At the WC level, the neutral Va_{Cu} defect (next to 4 Cu, 1 Ni and 7 Pt) in Pt5NiCu6 (Immm) (supercell of 36 atoms) shows a density of states within about 0.4 eV of the Fermi energy of 1.210 states/eV per atom, a spin polarization near the Fermi level of -12.70 %, a total spin magnetic moment of the cell of 1.856 μB and a maximum local spin moment of 0.432 μB. At the DFT-HSE06 level, the Hg_{Au} defect (12-fold site) in Au7Cu2 (P-62m) (1 of 21 replaced) shows a substitution energy E_sub of 0.02 eV. At the MS-PBEl level, NbMoS4 (Pmmn) shows a density of states within about 0.4 eV of the Fermi energy of 0.485 states/eV per atom. At the r2SCAN+D3(BJ)-ATM level, ordered ZrIn0.5Al0.5 (I-4m2) shows a formation energy per atom of -0.40 eV/atom. At the rVV10 level, a sheet of PtSe2Br2 (C2/m) (2 monolayers) shows an electron affinity χ of 5.35 eV. At the DFT-PBEsol level, Rh substituting for Fe in Ba3NbFe2O9 (P-3m1) (1 in 4) shows a substitution energy E_sub of 1.42 eV. According to DFT-PBEsol, the neutral Va_{S} defect (next to 6 Sr) in ordered Ba0.25Sr0.75S (P4/mmm) (32-atom simulation cell, with respect to the elemental phases) has an E_form of 4.79 eV. At the SOGGA level, the Br_{Se} defect (site 3 of 4) in MgPb2Se3 (P-3m1) (1 of 18 replaced) shows a theoretical energy gap between occupied and unoccupied states of 0.000 eV. At the mBEEF level, a (110) film of Au8Ag (thickness ≈ 12 Å, indexed as {100} in the underlying cubic cell) shows an electron work function of 5.19 eV. According to DFT-HSE06, the (10-10) facet of CsNiI3 (P63/mmc) (13.7 Å thick) (remark: not the ground state) has a ⟨d_NN⟩ of 3.011 angstrom, a distance between the top and bottom atomic planes of the slab of 11.46 angstrom and a smallest interatomic separation of 2.740 angstrom. According to r2SCAN+rVV10, Mn2FePd3Ni6 (Amm2) has a density of states within about 0.4 eV of the Fermi energy of 0.535 states/eV per atom, a spin polarization near the Fermi level of -44.66 % and a maximum local spin moment of 3.900 μB. At the DFT-r2SCAN level, the O_{Br} defect in vacancy-ordered double perovskite cesium hexabromotellurate (1 of 24 replaced) shows a substitution energy E_sub of 0.98 eV. According to r2SCAN+D3(BJ)-ATM, the (001) facet of Cu2Al (I41/amd) (16.7 Å thick) has an electron work function of 4.60 eV. At the N12 level, the (10-11) facet of CoNi (R-3m) (8.5 Å thick) shows an electron work function of 4.43 eV. According to DFT-r2SCAN, a (010) film of Fe2CoPt3 (about 11 Å thick ({110} on the underlying tetragonal axes)) has a density of states within about 0.2 eV of the Fermi energy of 0.637 states/eV per atom, a spin polarization near the Fermi level of -53.76 % and a maximum local spin moment of 3.419 μB. According to DFT-r2SCAN, a sheet of ordered MoSe0.5Te1.5 (C2/m) (1-layer slab) (remark: doubtful) has an electron affinity χ of 3.72 eV.